Simulation summary

According to DLPNO-CCSD(T)/CBS//B3LYP-D4 plus ωB97M-V/SMD solvation with no outer waters and a literature proton hydration energy, the aqueous equilibrium [MoO2(C2O4)(H2O)2] ⇌ [MoO2(C2O4)(OH)(H2O)]⁻ + H⁺ (ligand, in any protonation state: oxalate) (remark: the same calculation in ωB97M-V/SMD missed its lab check; the method's mean absolute error on like measurements is 4.4 log units) has a pKa value at 25 °C of -4.3.

At the B2GP-PLYP-D3(BJ)//ωB97X-D3(BJ) level, the gas-phase dissociation PMe2Ph → PMe2 + Ph (remark: not checked against measurements) shows a bond strength (BDE, 0 K) of 3.59 eV.

At the HSE06 on r2SCAN geometries level, gold interstitial in amorphous hydrogenated silicon, 10 at.% hydrogen (charge 0 e, most stable site in each amorphous cell, cell-averaged) (remark: not checked against measurements; a learned potential made the glass; charge or spin leaves the guest in some cells; the glass settled further in some cells) shows an E<sub>sol</sub> (ref. free Au atom) of -2.94 eV.

According to r2SCAN+rVV10, one V atom on free-standing monolayer 1T-HfSe2 with two Se vacancies, one in each face and as close as they can be (where it lands) (remark: the spin state depends on the k-mesh) has a Hirshfeld magnetic moment of V of 3.03 μ_B and a total magnetic moment of 1 μ_B.

At the r2SCAN+rVV10 with PBEsol's Born charges and ε∞ level, perovskite (SrZrO<sub>3</sub>)_8 containing 6 substitutional Ba at Sr positions (single quasirandom supercell, lattice fixed at its zero-stress parameters, P21/m phase, a ≤ b ≤ c in pseudocubic notation, single-domain state at 0 K) (remark: not checked against measurements; its symmetry isn't settled) shows an effective k value along a over ±1 MV/cm of 48.7, a P<sub>ind</sub> along a at 1 MV/cm of 4.22 μC cm⁻² and a W<sub>st</sub> (1 MV/cm, E ∥ a) of 2.11 J/cm³.

At the transition-state theory on r2SCAN+rVV10 level, the reaction SiH2* → SiH* + H* (decomposition of an adsorbed fragment; the group's H moves to a surface Si atom that is bonded to its site) bridging neighbouring atoms of two dimers in one row (Si and Si) on (001)-(2×1) surface of Si, clean away from the reaction site (slab model with a 2.36 nm² lateral cell) (remark: this method missed its lab check on barriers; the reference surface relaxed to a lower form) shows a common logarithm of the reaction rate constant over the barrier (s⁻¹) at T = 400 °C of 6.0, a common logarithm of the reaction rate constant over the barrier (s⁻¹) at T = 600 °C of 7.6, a common logarithm of the reaction rate constant over the barrier (s⁻¹) at T = 800 °C of 8.7 and a common logarithm of the reaction rate constant over the barrier (s⁻¹) at T = 1000 °C of 9.4.

At the r2SCAN with HSE06 band edges level, W<sub>Al</sub> in alpha-Al<sub>2</sub>O<sub>3</sub> (R-3c, no. 167) (remark: spin-orbit coupling matters here, and is left out; less sure for a partly filled d or f shell; the host's gap may be too narrow) shows a (2+/+) defect level above the top of the valence band of 3.21 eV, a (2+/+) defect level below the bottom of the conduction band of 4.89 eV, a (+/0) defect level above the top of the valence band of 4.35 eV, a donor ionization energy (+/0) of 3.76 eV, an acceptor ionization energy (0/-) of 7.19 eV and a (0/-) defect level below the bottom of the conduction band of 0.92 eV.

According to r2SCAN+rVV10 on rescaled rev-vdW-DF2 geometries, Si in place of one Ti atom 1.0 Å below the Si-terminated C49-TiSi2(021) surface (axes a < c < b) (remark: the same calculation in rev-vdW-DF2 missed its lab check on pure metals; the real surface would probably be partly covered by its own adatoms) has a ΔE<sub>sub</sub> (Si from Si(s), Ti to Ti(s)) of 3.03 eV.

According to B2GP-PLYP-D3(BJ)//ωB97X-D3(BJ), the H⁻ + GeH(NH<sub>2</sub>)<sub>2</sub>⁺ ion-pair channel of gas-phase GeH<sub>2</sub>(NH<sub>2</sub>)<sub>2</sub> under electron impact (remark: not checked against measurements) has a 0 K thermochemical threshold energy of 9.09 eV.

At the binary-encounter-Bethe (BEB) theory on Hartree-Fock orbitals with an ωB97M-V threshold level, gaseous ZrCl3(O2CH) (name: trichloro(formato)zirconium) (remark: not checked against measurements; Hartree-Fock's electronic state may differ from DFT's) shows a maximum total electron-impact ionization cross section of 16.1 Å² and an electron energy E<sub>max</sub> at peak ionization cross section of 81 eV.

At the transition-state theory on r2SCAN+rVV10 level, GeH4 adsorbed on Si<sub>0.5</sub>Ge<sub>0.5</sub>(100)-(2×1) slab with one H adsorbed on each atom of the surface dimers (A = 1.22 nm², P = 10 Pa) (remark: not checked against measurements; one random arrangement of the alloy) shows a log10(equilibrium coverage) of the molecularly adsorbed species at 250 °C, as a fraction of sites and with reactions neglected of -8.6.

At the r2SCAN+rVV10//rev-vdW-DF2 level, Cl elimination from adsorbed cyclo[C(CH<sub>2</sub>CH<sub>3</sub>)(SiCl<sub>2</sub>)CHCHCHCH] to adsorbed cyclo[C(CH<sub>2</sub>CH<sub>3</sub>)(SiCl)CHCHCHCH] plus adsorbed Cl on the Si-terminated NiSi<sub>2</sub>(111) surface (remark: the same calculation in rev-vdW-DF2 missed its lab check) shows a reaction barrier measured from the adsorbed reactant of 0.88 eV.

According to HSE06-D3//r2SCAN+rVV10, CH<sub>4</sub> adsorbate on a bare germanium (100) substrate, p(2×2) buckled-dimer surface (non-dissociative adsorption, θ = 0.78 nm⁻²) (remark: the same calculation in r2SCAN+rVV10 missed its lab check) has an adsorbate binding energy E<sub>b</sub> (more negative = stronger binding) of -0.23 eV.

At the r2SCAN+rVV10 level, monoclinic (P21/c) HfO2 with Y on 12.5% of the cation sites and compensating vacancies on 3.12% of the O sites, with the dopants filling adjacent cation planes in turn, normal to the polar phase's a axis (variable-cell relaxation to zero stress, Hf<sub>28</sub>Y<sub>4</sub>O<sub>62</sub> supercell) (remark: not checked against measurements) shows a Hill-averaged bulk modulus of 192 GPa and an arithmetic mean of the Voigt and Reuss shear moduli of 93 GPa.

At the a mean-field microkinetic model on r2SCAN+rVV10//rev-vdW-DF2 (worse than guessing on published processes) level, thermal-mode ALD Ru on Ru(0001) (precursor: RuOF<sub>4</sub>, co-reactant: Al(CH<sub>3</sub>)<sub>3</sub>) (doses: 10 Pa for 2 s then 100 Pa for 10 s, with 5 s purges) (remark: this model missed its lab check; no growth of Ru, with solid AlF3 favoured; that may be false, as this functional puts deposition too far uphill) shows a net growth per cycle (GPC) of Ru at 300 °C of 0.00 atoms/nm².

At the HSE06 hybrid DFT level, Ir<sub>Hf</sub> in m-HfO<sub>2</sub> (N↑ − N↓ equivalent to 0 μB at q = +1 and 1 μB at q = 0) (remark: the spin is unsure; a lower electronic state was found; such values missed their lab check) shows a spectral width of the emission at T = 0 K (e⁻ capture, initial q = +1) of 0.55 eV.

At the rev-vdW-DF2 level, the band of the O-H stretch of OH bonded to Hf (the 3rd highest in wavenumber of 3 such; one mode per cell) at the reacting site before the step Hf-O-H* + ZrCl4 → Hf-O-ZrCl3* + HCl (earlier: HfCl4 binds at O-H and loses Cl as HCl, then H2O replaces the grafted group's Cl with OH, releasing HCl (three times)) on SiO<sub>2</sub>(101) (α-cristobalite, 4.9 single silanols/nm²) (computational cell 1.6 nm² in area) (remark: such values missed their lab check in r2SCAN+rVV10) shows a harmonic frequency of 3683 cm^-1.

At the HSE06 hybrid DFT level, Sb on Ga's site in InGaZnO4 (P2/m) (Ga and Zn ordered in rows, charge +1, spin 1/2, about Cs symmetry, nucleus: In with 6 O at 2.15 to 2.27 Å, 3.78 Å from the atom with the most spin) (remark: this charge is never the stable one) shows a quadrupolar coupling constant C<sub>Q</sub> of ¹¹⁵In of 210 MHz, an electric field gradient asymmetry parameter of 0.48, a Voronoi spin population of the atom of 0.004 electrons, a PAW-sphere s spin population of the atom of 0.002 electrons, a p-projected spin magnetization within the atom's PAW sphere of 0.001 electrons and an integrated d spin density inside the atomic PAW sphere of 0.001 electrons.

At the optB88-vdW//rev-vdW-DF2 level, W<sub>17</sub>O<sub>47</sub> (P2/m, no. 10) (remark: not checked against measurements; its phonons are doubtful; open d shells are described poorly without a U) shows a heat of formation at 298 K from solid tungsten and O<sub>2</sub> gas at 1 bar, with harmonic phonons of -2.362 eV atom⁻¹.

At the r2SCAN+rVV10 level, wurtzite AlN with Zn on 16.7% of the cation sites and Ti on 16.7% of the cation sites ((0001) film at +3% biaxial strain, one quasi-random Al32Zn8Ti8N48 cell) shows a mean in-plane Born effective charge of N (plane normal to c) of -2.69 e and a mean BEC of N along c of -2.92 e.

At the vdW-DF2 level, AlI<sub>3</sub>/Cu(111), clean surface (non-dissociative adsorption, θ = 1.14 nm⁻²) (remark: the same calculation in r2SCAN+rVV10 missed its lab check; partly dissociated, with a bond stretched by over 18%; counts from the monomer, though the vapour can be largely dimers) shows an adsorbate binding energy E<sub>b</sub> (more negative = stronger binding) of -1.24 eV.

According to LC-ωPBE-D3(BJ)/SMD//B3LYP-D4 with no outer waters, the aqueous equilibrium [In(H2O)6]³⁺ + C4H5NO4²⁻ ⇌ [In(C4H5NO4)(H2O)3]⁺ + 3 H2O (ligand, in any protonation state: L-aspartate) (remark: the same calculation in ωB97M-V/SMD missed its lab check; the method's mean absolute error on like measurements is 8.8 log units) has a lg K for complex formation at 25 °C of 30.0.

At the optB88-vdW//rev-vdW-DF2 level, CH<sub>3</sub>C(C)CH(ads) on W(110) (remark: the same calculation in rev-vdW-DF2 missed its lab check) shows an E<sub>f</sub> (vs. CH<sub>4</sub>(g), H<sub>2</sub>(g)) of 2.39 eV.

According to r2SCAN+rVV10, a free-standing (101) film of 5 cation layers cut from monoclinic (P21/c) Hf0.5Zr0.5O2 (Hf and Zr in alternate planes, bare) (remark: not checked against measurements) has an in-plane polar displacement of cations relative to anions at the film centre (magnitude) of 0.032 Å and a magnitude of the relative cation–anion displacement along the surface normal in the middle of the slab of 0.007 Å.

According to B3LYP-D4/C-PCM, the fourth transition state in the aqueous cleavage of the Si-N bond of Si(NH2)3-NH2 (a cluster model of silicon nitride) by water (helped by HF) (3 further explicit waters, etchant at 1 mol/L, associative path; at this point: Si-N breaks) has a Si–N distance to the leaving group of 2.793 Å and an absolute value of the imaginary frequency of 60 cm^-1.

At the ωB97M-V//ωB97X-D3(BJ) level, CO neutral loss (Co(CO)(NO)(PF3)⁻ → Co(NO)(PF3)⁻, gas phase) (remark: not checked against measurements; spin-contaminated) shows an energy of dissociation at 0 K of 1.49 eV.

According to rev-vdW-DF2, Ta(NH<sub>3</sub>)Cl<sub>5</sub>(ads) → Ta(NH<sub>2</sub>)Cl<sub>5</sub>(ads) + H(ads) on ε-TaN(10-11) (N termination) (remark: this method puts whole depositions too far uphill) has a ΔE<sub>rxn</sub> (species adsorbed separately) of 0.39 eV.

At the r2SCAN+rVV10 level, anatase TiO2 with 2 Y for Ti and 1 Mo for Ti in 8 formula units (lowest arrangement found, stress-free, space group P1) (remark: not checked against measurements; the anatase cell is partly reconstructed) shows a shortest unit-cell edge of 3.720 Å, a length of the second-longest cell vector of 3.829 Å, a length of the longest unit-cell vector of 10.612 Å, a formula unit volume V<sub>fu</sub> of 37.12 Å^3 and a maximum deviation of the atoms from their ideal crystallographic positions of 1.26 Å.

According to r2SCAN meta-GGA, the (22-43)[1-100] symmetric tilt grain boundary in hcp Os (remark: not checked against measurements) has a reversible work of separation into plain, relaxed crystal faces of 5.72 J m-2 and a W<sub>sep</sub> (perfect crystal, cleaved on the boundary planes) of 8.40 J m-2.

At the PBEsol (partly with r2SCAN force constants) + T-matrix and Boltzmann transport level, Zn on Si's site in β-Si3N4 (P63/m) (charge -2, no free-carrier scattering, 1e20 defects/cm³) (remark: the same calculation in r2SCAN missed its lab check on dopants that give free carriers; the defect's scattering is probably a little low; this method makes the pure crystal's conductivity far too high) shows an avg. phonon-defect scattering rate (ΔIFC only, f = 2 THz) of 0.97 ns⁻¹, an avg. phonon-defect scattering rate (ΔIFC only, f = 3 THz) of 11 ns⁻¹, an avg. phonon-defect scattering rate (ΔIFC only, f = 4 THz) of 18 ns⁻¹, an avg. phonon-defect scattering rate (ΔIFC only, f = 6 THz) of 180 ns⁻¹, an avg. phonon-defect scattering rate (ΔIFC only, f = 8 THz) of 170 ns⁻¹ and an avg. phonon-defect scattering rate (ΔIFC only, f = 12 THz) of 110 ns⁻¹.

According to r2SCAN meta-GGA, the fcc Ir(111) / C54 TiSi2(001) junction (listed from the bottom up, matched at 3:1 surface cells, strained by up to 0.7%, close-packed rows parallel, with a the shortest axis and c the longest) (remark: an idealized interface) has a d<sub>⊥</sub> between lower Ir and upper TiSi<sub>2</sub> of 2.06 Å, a nearest-neighbor Ir-Si separation between the lower Ir and the upper TiSi<sub>2</sub> of 2.36 Å and a nearest-neighbor Ir-Ti separation between the lower Ir and the upper TiSi<sub>2</sub> of 2.59 Å.

According to transition-state theory with Eckart tunneling on PW6B95-D3(BJ)//ωB97X-D3(BJ), the gas-phase reaction Si(CH3)3(N(CH3)2) + Si(OCH3)(OSiH3)3 → Si(CH3)3(OSi(OSiH3)3) + N(CH3)3 (second reactant: a molecular model of a methoxy group; surface modeled: silica) (remark: not checked against measurements) has a log10 k at 100 °C (high-pressure limit, k in cm³ molecule⁻¹ s⁻¹) of -53.9, a log10 k at 200 °C (high-pressure limit, k in cm³ molecule⁻¹ s⁻¹) of -46.3, a log10 k at 300 °C (high-pressure limit, k in cm³ molecule⁻¹ s⁻¹) of -41.3 and a log10 k at 400 °C (high-pressure limit, k in cm³ molecule⁻¹ s⁻¹) of -37.7.